DFT results

crystal	symmetry	system	theory	shortest distance from Re to the nearest Re [Å]	shortest distance from Re to the nearest Cu [Å]	shortest distance from Re to the nearest Al [Å]	shortest distance from Cu to the nearest Cu [Å]	shortest distance from Cu to the nearest Al [Å]	shortest distance from Al to the nearest Al [Å]
CuAl₂ (copper dialuminide)	I4/mcm	randomly placed Re atoms on Cu sites, concentration 9% on the copper sublattice, 2.9 per 100 sites overall	PBEsol	2.40	2.47	2.54	2.33	2.48	2.67